Simulation summary

Q: What does r2SCAN meta-GGA give for BaGeTeO6 (P-6c2)?
A: The density is 5.46 g/cm³, the decomposition energy (negative if stable) is -62 meV per atom and the crystal binding energy relative to isolated atoms is 4.76 eV atom⁻¹.

Task: estimate the HSE06 hybrid DFT result for HgSbP (P3m1).
Answer: calculated minimum direct energy gap 1.57 eV